First-principles data

Within DFT-HSE06, NaCl-type YbP is found to have a density of states within about 0.4 eV of the Fermi energy of 1.001 states/eV per atom.
Ga₃Al₄PAs₆ [Cm, monoclinic] was studied in DFT-r2SCAN, where its unit-cell parameter a equals 13.23 Å, its unit cell dimension b equals 3.993 Å and its length of lattice vector c equals 11.96 Å.